| Crystal | Space group | Functional | Average plasma frequency [eV] |
|---|---|---|---|
| LiTiTa3N5 | C2 | r²SCAN, from the Fermi surface | 0.88 |
| Co3RuAl4 | R-3m | r²SCAN, from the Fermi surface | 4.43 |